Simulation summary

We ran PBEsol on Cu (uniaxial [001] strain of -1.5%) and found that its density of states within about 0.2 eV of the Fermi level is 0.298 states/eV per atom, its mean Fermi velocity is 10.92 10⁵ m/s, its energy relative to the unstrained cell is 0.736 meV/atom and its uniaxial stress, positive in tension is -1.294 GPa.
When Pt6InGe (space group Fmmm) is calculated with LAK, the density of states within about 0.2 eV of the Fermi level is 0.517 states/eV per atom.
We ran OFR2 on tetragonal Cu3BiS4 (space group I-42m) and found that its density of states within about 0.2 eV of the Fermi level is 0.648 states/eV per atom.
We ran r2SCAN+rVV10 on trigonal MnBi2O6 (space group P-31m) and found that its density of states within about 0.2 eV of the Fermi level is 0.324 states/eV per atom, its spin polarisation near the Fermi level is -4.04 % and its largest spin moment on one atom is 2.948 μB.
We ran PBEsol on ScInCS (space group P2/m) (+1.5% uniaxial strain along [001]) and found that its density of states within about 0.2 eV of the Fermi level is 0.155 states/eV per atom, its energy relative to the unstrained cell is 1.585 meV/atom and its uniaxial stress, positive in tension is 2.317 GPa.
We ran MS1 on orthorhombic NbIr2 (space group Cmcm) and found that its density of states within about 0.2 eV of the Fermi level is 0.832 states/eV per atom.
When rhombohedral MgLa4Ag2Zn (space group R-3m) (uniaxial [0001] strain of +1%) is calculated with HSE06, the density of states within about 0.2 eV of the Fermi level is 0.929 states/eV per atom, the energy relative to the unstrained cell is 0.582 meV/atom and the uniaxial stress, positive in tension is 0.648 GPa.
We ran MS2 on tetragonal SrCrPO2 (space group P4/mmm) (pressurized to 4 GPa) and found that its density of states within about 0.2 eV of the Fermi level is 0.625 states/eV per atom.
We ran PBEsol on monoclinic Ta2ReS3Se3 (space group Cm) and found that its density of states within about 0.2 eV of the Fermi level is 0.363 states/eV per atom.
We ran r2SCAN on tetragonal Ti2Mo2Ru (space group I4/mmm) (uniaxial [100] strain of +1.2%) and found that its density of states within about 0.2 eV of the Fermi level is 0.480 states/eV per atom, its energy relative to the unstrained cell is 2.191 meV/atom and its uniaxial stress, positive in tension is 4.346 GPa.
We ran HSE06+D3(BJ) on monoclinic NbSn2S6 (space group C2/m) (uniaxial [001] strain of -3%) and found that its density of states within about 0.2 eV of the Fermi level is 0.120 states/eV per atom.
When tetragonal LiTiPb2O6 (space group I4/m) is calculated with r2SCAN, the density of states within about 0.2 eV of the Fermi level is 0.301 states/eV per atom.